First-principles data

With optB88-vdW, we obtain for Ga substituting for Ta (site 1 of 3) in TaSe2 [P-6m2] (25% Ga) an average DOS within approximately ±0.4 eV of the Fermi level of 0.658 states/eV per atom.

With DFT-PBEsol, we obtain for Y2IrNi [P4/mmm, No. 123] an average DOS within approximately ±0.4 eV of the Fermi level of 0.538 states/eV per atom.

With DFT-PBEsol, we obtain for an iron atom occupying a silicon lattice site (Fe_Si) (site 2 of 4) in Sn4Si4C5Ge3 [P1, No. 1] (1 out of 8) an average DOS within approximately ±0.4 eV of the Fermi level of 0.196 states/eV per atom, a spin polarization ratio near the Fermi energy of -34.28 % and a largest local spin magnetic moment μ_spin of 1.308 μB.

Calculations on Ca substituting for La in MgLaPd2Ga [I-4m2] (1 in 5) with DFT-r2SCAN yield an average DOS within approximately ±0.4 eV of the Fermi level of 0.520 states/eV per atom.